Calculated properties

| crystal | space group | case | method | remark | result |
|---|---|---|---|---|---|
| β-gallia | C2/m | As substitutional on O, O site, CN = 3 (Ga), d_avg = 1.87 Å, M = 1 μB (q = +2), 0 μB (q = +1), metastable at q = +2 | HISS | one charge is never the lowest (negative U); this method missed its lab check | transition level above valence band (+2/+1) 1.73 eV; transition level below conduction band (+2/+1) 3.67 eV |
| nitrogen incorporated in place of oxygen in an amorphous Ga-Zn-O network (Ga-to-Zn ratio of 2 to 1) | - | for E_F at the conduction band minimum and ½N2 and ½O2 reservoirs, at the oxygen site formerly bound to gallium at 1.81 and 1.88 Å and zinc at 1.99 Å | hybrid DFT (HSE06) | a learned potential made the glass; not checked against measurements, and a related check on crystals missed; a single hole may be bound too weakly; one site in one model | formation energy (charge 0) 4.51 eV |